Si, Zn_{Si}-Zn_{Si} associate, charge 0, spin 1, about D3d symmetry, nucleus: Si with 4 Si at 2.36 Å, 2.36 Å from the atom with the most spin, mean of 6 alike
functional: r2SCAN on HSE06 geometries
remark: the ground state is unsure; probably depends on the cell's size; the isotropic part lacks core polarization
²⁹Si isotropic hyperfine coupling constant: -0.03 MHz
anisotropic ²⁹Si hyperfine constant b (A∥ = a + 2b): -0.56 MHz

3C-SiC (F4̄3m, no. 216), V_{Si}-O_{C} associate, 3C polytype, charge -1, spin 1/2, about Cs symmetry, nucleus: Si with 4 C at 1.83 to 1.91 Å, 1.83 Å from the atom with the most spin
functional: DD-PBE0 on HSE06 geometries
remark: the isotropic part lacks core polarization
²⁹Si isotropic hyperfine coupling constant: 26.5 MHz
anisotropic ²⁹Si hyperfine constant b (A∥ = a + 2b): 0.48 MHz

β-Si₃N₄, Hᵢ-Ge_{Si} associate, charge 0, spin 1/2, about Cs symmetry, nucleus: Si with 4 N at 1.71 to 1.77 Å, 2.77 Å from the atom with the most spin, mean of 2 alike
functional: r2SCAN on HSE06 geometries
remark: this charge is never the stable one; the isotropic part lacks core polarization
²⁹Si isotropic hyperfine coupling constant: 1.58 MHz
anisotropic ²⁹Si hyperfine constant b (A∥ = a + 2b): -1.12 MHz